Calculated properties

SiF adsorbed on Si-terminated TaSi2(10-12) / rev-vdW-DF2 / shortest silicon-silicon bond from adsorbate to surface: 2.39 Å / closest Si(ads)–Ta(surf) contact: 2.65 Å / F-Si bond length of the adsorbed species: 1.62 Å
Zn (P63/mmc), cleavage on the (0001) plane, cut between atomic planes 2.46 Å apart / r2SCAN+rVV10 on r2SCAN geometries (remark: not checked against measurements) / ideal work of separation to form two surfaces relaxed with (1×1) periodicity: 1.12 J/m^2 / sum of the unrelaxed surface energies of the two cleavage faces (γ1 + γ2): 1.167 J/m^2 / maximum traction under rigid separation (estimated at the r2SCAN peak-traction opening): 5.46 GPa
dissociation of adsorbed CH3N(CH3)CHCHN(CH3)CH3 into adsorbed CH3N(CH3)CHCN(CH3)CH3 and H on Co(0001) / harmonic transition-state theory on rev-vdW-DF2 (remark: this method missed its lab check on barriers) / lg(k_fwd/s⁻¹) at 200 °C: 10.2 / lg(k_fwd/s⁻¹) at 300 °C: 10.8 / lg(k_fwd/s⁻¹) at 400 °C: 11.2 / log10 of the backward rate constant in site⁻¹ s⁻¹ at 300 °C and unit coverages: 6.9 / log₁₀ of the surface reaction probability per collision from the gas phase at 300 °C: 0.0
non-crystalline InGaZnO4, O vacancy holding one H (charge 0; as H on metal; the missing O was bonded to 1 In, 1 Ga and 1 Zn; nearest metals In at 1.9 Å, Zn at 2.0 Å, Ga at 2.3 Å, In at 2.8 Å and In at 3.5 Å) / HSE06 on r2SCAN geometries (remark: not checked against measurements; a learned potential made the glass; it may ionize in a larger cell; this form is never the stable one in HSE06) / root-mean-square width of the entire electron spin resonance spectrum arising from indium, gallium and hydrogen hyperfine interactions: 387.6 mT / standard deviation of the full EPR spectrum due to In, Ga and H hyperfine splittings excluding the largest-contributing nucleus: 77.5 mT / participation ratio P of the spin distribution (~170-atom cell, whole cell = 1): 0.050
H2S adsorbed on bare Nb(110), coverage 0.81 per nm², reacted: split into S (on Nb) and 2 × H (on Nb), 2 S-H bonds opened / r2SCAN+rVV10 (remark: this method missed its lab check; other products may be lower) / reactive adsorption energy from the gas (negative if exothermic): -5.78 eV
ZrSi2 (zirconium silicide) (Cmcm, #63), Zr self-interstitial (Zr_{i}) / PBEsol + transition-state theory with r2SCAN vibrations (remark: the same calculation in r2SCAN missed its lab check on diffusion in compounds; a lower path may exist) / log10 of the defect diffusion coefficient along the a axis in cm²/s at 300 °C: -7.1
β-Ga2O3 (C2/m), interstitial Ta / r2SCAN with HSE06 band edges (remark: a lower state may be missing; an unsure finite-size correction; such peaks were too low in GaN) / emission peak energy for radiative hole capture in charge state +3: 1.01 eV
amorphous In-Ga oxide (In:Ga = 1:2), O atom (bonded to 2 In and 1 Ga; 3.16 Å from the defect) at an O vacancy (charge +2; the missing O was bonded to 1 In and 2 Ga; nearest metals In at 1.9 Å, Ga at 2.0 Å, Ga at 2.1 Å, In at 3.3 Å and In at 3.4 Å) / DFT-r2SCAN (remark: such values missed their lab check; a learned potential made the glass; includes a lasting rearrangement of the glass) / ¹⁷O QCC (C_Q): 5.71 MHz / asymmetry parameter of the nuclear quadrupole interaction: 0.09
one Re atom on free-standing pristine monolayer InSe, at the transition state for passing through / r2SCAN+rVV10 / vertical distance from the sheet midplane: 4.56 Å / q_Bader(Re): 0.39 e / minimum Re–Se distance: 2.75 Å / structural deformation energy of the sheet: 0.11 eV
a 2-atom Mn cluster on α-cristobalite SiO2(101) with 4.9 single silanols per nm², lowest flat-lying form / r2SCAN+rVV10 / smallest Mn-Mn separation within the cluster: 2.62 Å / d_min(O_surf): 2.26 Å / cluster net charge from Bader analysis: 0.27 e / Hirshfeld net spin population N↑ − N↓ of the cluster: 9.9 Bohr magnetons / E_adh, frozen free-cluster reference (positive = bound): 0.82 eV
V_O with added N near the a-Al2O3/a-InGaZn4O7 interface, 0.1 Å into the amorphous Al2O3 from interface 1 / DFT-HSE06 (remark: one site in one model) / M_tot (spin) for charge state +2: 1 Bohr magnetons / shortest interatomic distance from the N atom to a bonded neighbour, O, charge state +2: 1.361 Å / IAO charge of the N atom, charge state +2: -0.47 e / max. Hirshfeld spin per atom (N, q = +2): 0.66 Bohr magnetons
(2×2) phase of fcc-site O on Ir(111) at 1/4 ML coverage, surface Ir atom (bonded to H and 9 Ir; 1.2 Å below the adsorbate-free surface's top heavy atom) beside reacted SiH4 (split into SiH2 (on Ir and O) and 2 × H (on Ir)), coverage 0.98 per nm² / r2SCAN on r2SCAN+rVV10 geometries (remark: other products may be lower) / atoms-in-molecules (AIM) charge on Ir in the ground state: -0.02 e / atoms-in-molecules (AIM) charge on Ir with the core vacancy present and its charge counted: -0.18 e
surface reaction NH3* + Br* → NH2* + HBr* on the Si-terminated (112) surface of tetragonal MoSi2 / rev-vdW-DF2 (remark: this method missed its lab check; a lower minimum lies just before the saddle) / barrier height from the separately adsorbed reactants: 1.25 eV
Bi on Ga's site in free-standing monolayer GaS / r2SCAN+rVV10 with spin–orbit coupling (remark: such values missed their lab check) / E(+2/+1) - E_VBM: -0.14 eV / E_CBM - E(+2/+1): 2.95 eV / vacuum-referenced (+2/+1) charge transition level: -6.63 eV / E(+1/0) - E_VBM: 0.48 eV / E_CBM - E(+1/0): 2.32 eV / vacuum-referenced (+1/0) charge transition level: -6.01 eV
near-interface oxygen vacancy in a-SiO2/a-InGaZnO4, 1.5 Å into the amorphous SiO2 from interface 2, at a site bonded to 2 Si, Fermi level at the VBM of amorphous InGaZnO4, against O2 molecules / DFT-HSE06 (remark: one site in one model; not converged with the cell's size; not checked against measurements) / ΔEf, charge state +1: 1.80 eV
gas-phase oxidative addition Rh(C2H4)Cp + NH3 → RhH(C2H4)(NH2)Cp / transition-state theory with Eckart tunneling on ωB97M-V//ωB97X-D3(BJ) (remark: this method missed its lab check on rates; may be far slower at low pressure) / log10(k∞/k_coll) at 100 °C: -9.3 / log10(k∞/k_coll) at 200 °C: -8.4 / log10(k∞/k_coll) at 300 °C: -7.7 / log10(k∞/k_coll) at 400 °C: -7.2
α-Al2O3(0001) (hydroxylated, bridging OH: 15.3 nm⁻²), band of the Hf-O stretch of O bonded to two Al and Hf (mixed with the skeletal bend at Al bonded to six O; Al-O stretch of O bonded to two Al and Hf; one mode per cell) at the reacting site after the step O-H* + HfI4 → O-HfI3* + HI, 1.4 nm² cell / rev-vdW-DF2 (remark: such values missed their lab check in r2SCAN+rVV10; the product may have lower forms) / harmonic frequency: 748 cm^-1
entrance-channel complex of the gas-phase WOCl4 + N2H4 → WO(NH2NH)Cl3 + HCl protolysis, singlet / ωB97X-D3(BJ) / entropy relative to the separated reactants at 298 K and 1 bar: -154.3 J/(mol K) / q_Hirshfeld (first reactant fragment): -0.18 e
GaN:Ca,Si (25 and 25 cat%, respectively), layered hexagonal structure with the layers fixed flat, stress-free, one quasi-random Ga24Ca12Si12N48 cell / HSE06 on r2SCAN+rVV10 geometries (remark: not checked against measurements) / valence band top measured from that of the wurtzite phase, using anion alignment: 0.34 eV / conduction band minimum relative to that of the wurtzite phase, anion-aligned: -0.31 eV
wurtzite GaN (P63mc, #186), Li dopant on a Ga site (Li_{Ga}), charge -1, spin 1/2, about C3v symmetry, nucleus: Ga with 4 N at 1.94 to 1.95 Å, 4.37 Å from the atom with the most spin, mean of 6 alike / PBEsol on HSE06 geometries (remark: the isotropic part lacks core polarization) / gallium-69 contact hyperfine constant: -8.47 MHz / dipolar hyperfine coupling T(⁶⁹Ga) (A∥ = A_iso + 2T): 0.91 MHz
amorphous oxide of In and Zn in the atomic ratio 1:1, In atom (bonded to 6 O at 2.18 to 2.28 Å), defect-free, quenched sample 2 / r2SCAN with semicore states (remark: such values missed their lab check, which had only other elements; a learned potential made the glass) / nuclear quadrupole interaction constant C_Q(¹¹⁵In): 199 MHz
aqueous conversion of [Cd(C2H4O7P2)(H2O)4]²⁻ (distorted octahedral, singlet, ligand bound by 2 phosphoryl O, protonated at alcohol O) to [Cd(C2H5O7P2)(OH)(H2O)2]²⁻ (trigonal bipyramidal, singlet, ligand bound by 2 phosphoryl O, protonated at alcohol O and phosphoryl O), balanced by liquid water; ligand, in any protonation state: 1-hydroxyethane-1,1-diphosphonate / r2SCAN-D4/SMD//B3LYP-D4 with no outer waters (remark: not checked against measurements) / standard Gibbs free energy change at 25 °C: 5.4 kJ mol⁻¹
Hf-Sn compound Hf5Sn3 (P63/mcm, #193), r2SCAN structure / HSE06 + Boltzmann transport with a constant mean free path (remark: not checked against measurements) / three-axis-averaged transverse orbital Δρ/ρ(0) at Bℓ = 100 T nm (ℓ the mean free path): 2.1 % / three-axis-averaged transverse orbital Δρ/ρ(0) at Bℓ = 1000 T nm (ℓ the mean free path): 44 % / relative resistivity change from orbital motion in a longitudinal magnetic field, averaged over three axes at Bℓ = 100 T nm: 0.81 % / relative resistivity change from orbital motion in a longitudinal magnetic field, averaged over three axes at Bℓ = 1000 T nm: 14 %
gaseous MoF2(OH), name: difluoro(hydroxo)molybdenum / B2GP-PLYP-D3(BJ)//ωB97X-D3(BJ) (remark: not checked against measurements) / IE_v: 9.23 eV / adiabatic IP: 8.62 eV
amorphous oxide of Ga and Zn in the atomic ratio 2:1, Ga atom (bonded to 5 O; 3.91 Å from the defect) at an O vacancy holding one H (charge +1; as H on metal; the missing O was bonded to 3 Ga; nearest metals Ga at 1.8 Å, Ga at 2.0 Å, Ga at 2.3 Å, Zn at 3.2 Å and Ga at 3.3 Å) / HSE06 on r2SCAN geometries (remark: such values missed their lab check; a learned potential made the glass) / ⁷¹Ga quadrupole coupling constant (C_Q): -18.8 MHz
otherwise H-terminated 4H-SiC(11-20), gain peak (mostly the Si-H stretch of SiH3 bonded to C; the higher in wavenumber of 2 such) in the infrared difference spectrum (after less before, reacting groups only, field normal to the surface, 20 cm-1 line width) of the step SiH4(g) → SiH3* + H* (at two bonded surface atoms (bare Si and bare C)), 1.1 nm² cell / r2SCAN+rVV10 (remark: not checked against measurements; the product may have lower forms) / IR intensity gained per cell (single-line equivalent at equal height): 14 km/mol
zircon-type ZrSiO4, Zn dopant on a Zr site (Zn_{Zr}) / DFT-HSE06 (remark: the host's gap may be too narrow) / E(0/-2) - E_VBM: 1.20 eV / E_CBM - E(0/-2): 5.25 eV
Rh (Fm-3m, #225), Pd solute–vacancy exchange jump into a neighboring Rh site, 2.69 Å jump with fractional vector 0, 0.5, 0.5 / r2SCAN + a wind-force scattering model (remark: this method missed its lab check; the calculated sign isn't robust; its sign is often wrong in transition metals) / electron-wind coefficient K = Z*_wind ρ for current along the jump (negative for a push along the electron flow): -17 micro-ohm cm
W5Si3 (tungsten silicide) (I4/mcm, #140), oxygen displaced off-center from the silicon lattice site, the 4a Si site / RPBE + defect scattering theory (remark: not checked against measurements; spin-orbit coupling would change it) / Tr(Δρ0)/(3c) (c → 0): 41.8 μΩ cm per at.%
Ba-Au-Sn compound BaAuSn3 (I4mm, #107), r2SCAN structure / LAK + Boltzmann transport with a constant mean free path (remark: the same calculation in r2SCAN missed its lab check; so anisotropic that a polycrystal's value can lie far from the mean) / nH(295 K) from the magnitude of the mean Hall coefficient: 0.493 ×10²² cm⁻³ / carrier Hall mobility normalised to a mean free path of 1 nm at 295 K: 4.85 cm²/Vs
gas-phase dissociation Sn(SMe)4⁻ → Sn(SMe)3 + SMe⁻ / ωB97M-V//ωB97X-D3(BJ) (remark: not checked against measurements) / dissociation energy at 0 K: 2.14 eV
gamma2′-AuCd, (111) top surface, current along [1-10], single crystal with fully diffuse surfaces / r2SCAN + a Boltzmann size-effect model (remark: not checked against measurements; its bulk resistivity comes from a calculation that missed its lab check) / 295 K resistivity of a square nanowire, 5 nm × 5 nm cross-section: 23.1 micro-ohm cm / 295 K resistivity of a square nanowire, 10 nm × 10 nm cross-section: 15.2 micro-ohm cm / 295 K resistivity of a square nanowire, 20 nm × 20 nm cross-section: 11.1 micro-ohm cm